Simulation summary

When the (11-20) surface of CaMgCu2P2 (P-3m1) (3.9 Å film) is calculated with r2SCAN, the ionisation energy is 4.00 eV.

We ran PBEsol on the (110) surface plane of I3InSn (C2/m, No. 12) (slab thickness = 8.6 Å) and found that its ionisation energy is 5.39 eV.

When a sheet of ZrTi2Sn2S10 (C2/m) (1 layer) is calculated with r2SCAN+D3(BJ), the ionisation energy is 6.74 eV.

When the (010) surface plane of alpha-PbO2-type magnesium fluoride (slab thickness = 8.3 Å) is calculated with HSE06, the ionisation energy is 10.19 eV.

When the (10-11) surface plane of As2O6Sr (P6_3/mcm, No. 193) (slab thickness = 3.9 Å) is calculated with HSE03, the ionisation energy is 8.82 eV.

We ran r2SCAN+D3(BJ)-ATM on the (100) surface plane of Cl4CsCu2Tl (I222, No. 23) (slab thickness = 18.4 Å) and found that its ionisation energy is 5.35 eV.

When the (010) surface plane of sigma-nickel(II) pyrophosphate (slab thickness = 14.7 Å) is calculated with r2SCAN (remark: not the ground state), the ionisation energy is 7.06 eV.

When a sheet of HSe2Y (P2_1/m, No. 11) (layer count 1) is calculated with HLE17, the ionisation energy is 7.50 eV.

When the (100) surface of RbSr2BiO5 (Immm) (8.5 Å film) is calculated with r2SCAN+D3(BJ), the ionisation energy is 4.32 eV.

We ran r2SCAN on the (110) surface of InAlBP3 (Pmn21) (10.5 Å film) and found that its ionisation energy is 5.00 eV.

We ran PBEsol on the (100) surface of TlNbOF4 (C2) (13.9 Å film) and found that its ionisation energy is 7.99 eV.

When the (010) surface plane of Cd5MgTe6 (Cm, No. 8) (slab thickness = 13.7 Å) is calculated with r2SCAN+D3(BJ)-ATM, the ionisation energy is 5.68 eV.

We ran HSE12s on a sheet of InSbSe5Sn2 (Cmc2_1, No. 36) (layer count 1) and found that its ionisation energy is 5.32 eV.

When the (110) surface plane of AlGaNP (Pmc2_1, No. 26) (slab thickness = 15.2 Å) is calculated with r2SCAN+D3(BJ)-ATM, the ionisation energy is 5.36 eV.

We ran r2SCAN+rVV10 on the (010) surface plane of scandium vanadate (P2/c, No. 13) (slab thickness = 5.2 Å) and found that its ionisation energy is 8.10 eV.

When the (11-20) surface of wurtsalt ZnZrN2 (P3m1) (8.2 Å film) is calculated with LDA, the ionisation energy is 4.74 eV.